Simulation summary

* InAl2N3 (Cmc21): G0W0 from r2SCAN G0W0 hole effective mass along the lightest direction 0.89 m_0, G₀W₀ quasiparticle hole mass in the direction of largest mass 3.23 m_0